{"compound": "single Zr atom adsorbed on Ta(100)", "method": "r²SCAN+rVV10", "remark": "functionals disagree on its spin", "distance to the closest Ta atom at the energetically most favorable site [Å]": 2.85, "adsorption height at the most stable site, measured from the clean surface's topmost atom [Å]": 1.75, "Bader charge at the most stable site [e]": 0.33, "absolute Hirshfeld spin moment of the adatom at its most stable site [μ_B]": 1.19}